Calculations on a (001)-oriented orthorhombic InMnBiO$_5$ surface (Pbam, no. 55) with r²SCAN+U yield a surface formation energy of 0.77 J/m2.

Calculations on a (001)-oriented tetragonal Cu$_2$Ni$_5$V surface (I4/mmm, no. 139) (spin-restricted) with r2SCAN yield a surface formation energy of 1.97 J/m2.

Measurements on Al2O3 (R-3c) find a mean surface energy of 1 J/m² (from equilibrium with liquid nickel, sessile drop). Calculations on a (01$\bar{1}$5)-oriented alpha-alumina surface with r²SCAN+rVV10 yield a surface formation energy of 2.52 J/m2.

With r²SCAN+rVV10, we obtain for a (11$\bar{2}$0)-oriented rhombohedral Cu$_4$SrAs$_2$ surface (R$\bar{3}$m, no. 166) a surface formation energy of 1.03 J/m2.

With r2SCAN, we obtain for the (114) surface of La3Ag2Zn2Si4 (Immm) a surface formation energy of 1.11 J/m2.

With PBEsol, we obtain for a (10$\bar{1}$1)-oriented hexagonal palladium monotelluride surface a surface formation energy of 0.53 J/m2.

With r2SCAN, we obtain for the (10-12) surface of BaCa2O3 (P-3m1) a surface formation energy of 0.50 J/m2.

With r²SCAN+rVV10, we obtain for a (2$\bar{1}$$\bar{1}$1)-oriented trigonal HgCs$_6$O$_2$ surface (P$\bar{3}$1m, no. 162) a surface formation energy of 0.13 J/m2.